Simulation summary

bare Ru(0001) slab, reaction Hf(NMe2)4 → Hf(NMe2)3* + NMe2* (Hf(NMe2)4 = tetrakis(dimethylamido)hafnium) at a full inhibitor layer of methanethiol (bound by MeSH → CH3S* + ½ H2; 6.3 per nm²), cell footprint 1.57 nm² | rev-vdW-DF2//r2SCAN+rVV10 (remark: not checked against measurements; the inhibitors move aside, over an unknown barrier) | reaction energy (from the separated reactants to the adsorbed products) 1.44 eV
bare Mo(110) slab, reaction SiMe3Cl → SiMe3* + Cl* (SiMe3Cl = chlorotrimethylsilane), cell footprint 1.12 nm² | r2SCAN+rVV10 (remark: not checked against measurements) | reaction energy (from the separated reactants to the adsorbed products, with the surface annealed) -2.64 eV